DFT results

Calculations on ordered Sr₀.₅Ca₀.₅O (space group R3̄m, No. 166) with PBEsol+D3(BJ) (remark: doubtful: it includes the strain energy of another functional's geometry) yield an E_f of -3.06 eV per atom.
Calculations on SnCaBr₄ (space group C2/m, No. 12) with r²SCAN+rVV10 yield a lowest zone-centre optic mode frequency (negative when imaginary) of 32.18 cm^-1.